Simulation summary

## amorphous InGaZnO4 of low density (5.24 g/cm³), O atom (neighbours Ga at 1.87 Å (which has 4 O), In at 2.06 Å (4 O), Zn at 2.14 Å (4 O); 2.46 Å from the defect) at an O vacancy (charge +2; the missing O was bonded to 2 Ga and 1 Zn; nearest metals Zn at 1.7 Å, Ga at 2.6 Å, Ga at 2.8 Å, Ga at 3.6 Å and Ga at 3.7 Å), 1 eV broadening, energy scale calibrated to ZnO's measured peak
r2SCAN with half a core hole results
remark: such values missed their lab check; a learned potential made the glass; includes a lasting rearrangement of the glass
photon energy at which the O K-edge absorption cross section first reaches 0.25 Mb: 530.76 eV
spectral centroid E$_{c}$ of the oxygen K-edge absorption in the range 528 to 548 eV: 538.27 eV
O K-edge NEXAFS peak position (1st of 2): 534.9 eV
O K-edge XAS peak position (peak 2 of 2): 542.9 eV